Computed values

r2SCAN on r2SCAN+rVV10 geometries predicts that a N vacancy at the 180° domain wall on (10-10) in wurtzite AlN (+2% in-plane (0001) biaxial strain, zigzag inversion domain wall IDB*, charge +1, wall coverage of one defect per 93 Å², sideways motion with the wall held flat) (remark: not checked against measurements; uncorrected for its images' field, which can attract the wall) has an Ea for the wall step through the defect, easier direction of 2.205 eV, a barrier to the wall stepping through the defect in the less favourable direction of 2.417 eV, an Ea for domain-wall motion past the defect (overall, easy direction) of 2.734 eV and an overall activation energy for the domain wall to cross the defect, harder direction of 2.748 eV. PBEsol on r2SCAN+rVV10 geometries predicts that Mg on the Al site at the 180° domain boundary on the (10-10) plane in wurtzite AlN (-2% in-plane (0001) biaxial strain, zigzag inversion domain wall IDB*, charge -1, wall coverage of one defect per 92 Å², sideways motion with the wall held flat) (remark: not checked against measurements; uncorrected for its images' field, which can attract the wall) has an Ea for the wall step through the defect, easier direction of 3.494 eV, a barrier to the wall stepping through the defect in the less favourable direction of 3.687 eV, an Ea for domain-wall motion past the defect (overall, easy direction) of 3.689 eV and an overall activation energy for the domain wall to cross the defect, harder direction of 3.693 eV. r2SCAN+rVV10 gives Zr substituting for Hf at a (011)-oriented head-to-tail 90° domain wall in ferroelectric orthorhombic Hf0.5Zr0.5O2 (Pca21) (a twin that exchanges b and c, by the operation (a,c,b), cations ordered in planes that alternate along a, charge 0, defect at (0, 0, 0) of the non-polar parent's cell, one defect per 75 Å² of wall, wall moving with oxygen staying in its cation tetrahedron) (remark: not checked against measurements) an Ea for the wall step through the defect, easier direction of 0.060 eV, a barrier to the wall stepping through the defect in the less favourable direction of 0.074 eV, an Ea for domain-wall motion past the defect (overall, easy direction) of 0.077 eV, an overall activation energy for the domain wall to cross the defect, harder direction of 0.081 eV and an Eb of the pristine domain wall (same wall area) of 0.067 eV. LDA on r2SCAN+rVV10 geometries predicts that a vacancy of O at the 180° domain wall on (010) in polar orthorhombic (Pca21) HfO2 (with the tetragonal pattern reversed and the polar layers in register, which is locally Pbca, charge +1, defect at (0.25, 0.75, 0.25) of the non-polar parent's cell, 3-fold O site, one defect per 53 Å² of wall, wall moving with oxygen crossing the cation plane) (remark: not checked against measurements; uncorrected for its images' field, which can attract the wall) has an Ea for the wall step through the defect, easier direction of 0.793 eV, a barrier to the wall stepping through the defect in the less favourable direction of 0.881 eV, an Ea for domain-wall motion past the defect (overall, easy direction) of 0.967 eV and an overall activation energy for the domain wall to cross the defect, harder direction of 0.969 eV. LDA on r2SCAN+rVV10 geometries predicts that the Fe_Ti–V_O defect complex at the 180° (100) domain wall in tetragonal BaTiO3 (a and b lattice-matched to SrTiO3, defect complex of charge +1 at fractional coordinates (0.5, 0.5, 0.5) and (0.5, 0.5, 0) of the nonpolar parent phase, one per 65 Å² of wall, flat-wall motion imposed) (remark: not checked against measurements; the defect partly reverses its neighbours; uncorrected for its images' field, which can attract the wall; may not be converged with the cell's length) has an Ea for the wall step through the defect, easier direction of 0.167 eV, a barrier to the wall stepping through the defect in the less favourable direction of 0.169 eV, an Ea for domain-wall motion past the defect (overall, easy direction) of 0.380 eV and an overall activation energy for the domain wall to cross the defect, harder direction of 0.406 eV. r2SCAN+rVV10 predicts that P on the N site at the 180° domain boundary on the (10-10) plane in wurtzite AlN (IDB*-type inversion domain wall (zigzag), defect in the 0 charge state, areal defect density 1/93 Å⁻², flat-wall migration) (remark: not checked against measurements) has an Ea for the wall step through the defect, easier direction of 3.289 eV, a barrier to the wall stepping through the defect in the less favourable direction of 3.330 eV, an Ea for domain-wall motion past the defect (overall, easy direction) of 3.432 eV, an overall activation energy for the domain wall to cross the defect, harder direction of 3.464 eV and an Eb of the pristine domain wall (same wall area) of 3.109 eV. PBEsol on r2SCAN+rVV10 geometries predicts that N in place of O at the 180° domain wall on (11-20) in R3c LiNbO3 (the Y wall, charge -1, defect at (0.25, 0.625, 0.875) of the non-polar parent's rhombohedral cell, one defect per 82 Å² of wall) (remark: not checked against measurements; uncorrected for its images' field, which can attract the wall) has an Ea for the wall step through the defect, easier direction of 0.077 eV, a barrier to the wall stepping through the defect in the less favourable direction of 0.171 eV, an Ea for domain-wall motion past the defect (overall, easy direction) of 0.319 eV and an overall activation energy for the domain wall to cross the defect, harder direction of 0.351 eV. r2SCAN on r2SCAN+rVV10 geometries predicts that N dopant on the O site at the 180° (100) domain wall in orthorhombic Pca2_1 HfO2 (same tetragonal distortion in both domains, no polar-layer offset, q = -1, defect at nonpolar parent coordinates (0.25, 0.75, 0.25), 3-coordinate O site, 51 Å² of DW per defect, DW motion without O leaving its cation tetrahedron) (remark: not checked against measurements; the fixed cell favours places midway through a step; depends on the cell's width; uncorrected for its images' field, which can attract the wall) has an Ea for the wall step through the defect, easier direction of 0.242 eV, a barrier to the wall stepping through the defect in the less favourable direction of 0.368 eV, an Ea for domain-wall motion past the defect (overall, easy direction) of 0.381 eV and an overall activation energy for the domain wall to cross the defect, harder direction of 0.387 eV. LDA on r2SCAN+rVV10 geometries predicts that Al substituting for Hf at a (011)-oriented head-to-tail 90° domain wall in ferroelectric orthorhombic HfO2 (Pca21) (b↔c twin, twin operation (a,c,b), charge state -1, defect at (0, 0, 0) in the nonpolar parent cell, wall area 74 Å² per defect, O atoms remain in their cation tetrahedra during wall motion) (remark: not checked against measurements; the periodic cell distorts the wall's potential step; the wall slides freely from some places; uncorrected for its images' field, which can attract the wall) has an Ea for the wall step through the defect, easier direction of 0.007 eV, a barrier to the wall stepping through the defect in the less favourable direction of 0.260 eV, an Ea for domain-wall motion past the defect (overall, easy direction) of 0.394 eV and an overall activation energy for the domain wall to cross the defect, harder direction of 0.433 eV. HSE06 on r2SCAN+rVV10 geometries predicts that O in place of N at the 180° domain wall on (10-10) in wurtzite AlN (the zigzag inversion boundary IDB*, charge +1, one defect per 93 Å² of wall, wall moving held flat) (remark: not checked against measurements; uncorrected for its images' field, which can attract the wall) has an Ea for the wall step through the defect, easier direction of 2.879 eV, a barrier to the wall stepping through the defect in the less favourable direction of 3.095 eV, an Ea for domain-wall motion past the defect (overall, easy direction) of 3.213 eV and an overall activation energy for the domain wall to cross the defect, harder direction of 3.244 eV. LDA on r2SCAN+rVV10 geometries predicts that C on the N site at the 180° domain boundary on the (21-30) plane in wurtzite AlN (charge state -1, one defect per 83 Å² of an IDB* kinked every 2½ cells, wall step displacing the kinks, +4% biaxial strain perpendicular to the polarization) (remark: not checked against measurements; uncorrected for its images' field, which can attract the wall) has an Ea for the wall step through the defect, easier direction of 0.446 eV, a barrier to the wall stepping through the defect in the less favourable direction of 0.448 eV, an Ea for domain-wall motion past the defect (overall, easy direction) of 0.671 eV and an overall activation energy for the domain wall to cross the defect, harder direction of 0.681 eV. HSE06 on r2SCAN+rVV10 geometries gives H dopant on the O site at the 180° (010) domain wall in orthorhombic Pca2_1 HfO2 (4-coordinate O site, defect at (0.25, 0.25, 0.25) of the nonpolar prototype cell, charge state +1, one per 53 Å² of a Pbca-type wall that reverses the tetragonal pattern, keeps polar-layer registry and moves with O crossing the cation plane) (remark: not checked against measurements; uncorrected for its images' field, which can attract the wall) an Ea for the wall step through the defect, easier direction of 1.107 eV, a barrier to the wall stepping through the defect in the less favourable direction of 1.152 eV, an Ea for domain-wall motion past the defect (overall, easy direction) of 1.177 eV and an overall activation energy for the domain wall to cross the defect, harder direction of 1.177 eV.